Calculated properties

Q: What does r²SCAN give for orthorhombic ordered MgSe0.8S0.2 (Immm, #71)?
A: The bulk modulus K is 69 GPa.

Task: estimate the r²SCAN result for the monoclinic RbRh5S8 (20-1) surface (C2/m, #12) (remark: may be polar).
Answer: surface energy γ 0.6 J/m2

Task: estimate the r²SCAN result for orthorhombic Ti3WMo2B4 (Amm2, #38).
Answer: average volume per atom 11 A^3/atom

Task: estimate the r²SCAN result for LaSnBi (Cmcm).
Answer: average volume per atom 32 A^3/atom